Crystal, Case, Method, Remark, ΔBE(N 1s) vs. N bonded to 2 H and C in C6H5NH2(g) [eV]
amorphous Si3N4 with 4.3 F and 4.3 NH per nm², "N atom (bonded to 2 H and C, and to Si of the surface; donating an H bond to N) of intact adsorbed aniline, coverage 0.86 per nm²", PBEsol ΔSCF on r2SCAN+rVV10 geometries, "not checked against measurements; one small patch, and a learned potential made the glass; the surface is metastable, as it has a lower form", 0.23